Calculated properties

When CH3CH(CH3)OH* → CH3CH(CH2)OH* + H* on Ru(0001) precovered with 1.3 hfac nm⁻² (1.59 nm² cell, hfac: hexafluoroacetylacetonate) is calculated with harmonic transition-state theory on RPBE//rev-vdW-DF2 (remark: any barrier to entering the layer is left out; may be too fast, as any rise to the separated fragments isn't counted), the log10 of the reaction probability per collision from the gas (300 °C, if the layer doesn't block it) is -10.0.
When the Mo(acac)3* → Mo(acac)2* + acac* step on molybdenum (110) bearing 4.6 adsorbed CH3 per nm² (1.75 nm² cell, acac: acetylacetonate) is calculated with harmonic transition-state theory on r2SCAN+rVV10//rev-vdW-DF2 (remark: the same calculation in rev-vdW-DF2 missed its lab check on clean surfaces' barriers; any barrier to entering the layer is left out; may be too fast, as any rise to the separated fragments isn't counted), the log10 of the reaction probability per collision from the gas (300 °C, if the layer doesn't block it) is 0.0.